First-principles data

compound & space group & case & functional & theoretical energy gap at the surface [eV] \\
\hline
Sc2AlF9 & P-3m1 & (01-11) surface, ending in half a plane of F over F and Sc2AlF6 & r2SCAN & 4.96 \\
SnBaS2(100) & P2_1/c & terminated by S over Sn and S & r2SCAN+rVV10 & 1.40 \\
zinkosite (ZnSO4) & - & (110) slab, terminated by O over O and O & r2SCAN & 4.37 \\
cubic ZrO2 & Fm-3m & (211) surface, ending in O (out of ZrO2) over ZrO (out of ZrO2) and ZrO2 & r2SCAN & 3.16 \\